Computed values

LiRbCl$_{2}$ (P4/nmm) by HSE → calculated maximum bandgap in the neighbourhood of the Fermi energy 6.236 eV, calculated highest occupied to lowest unoccupied eigenvalue gap 6.236 eV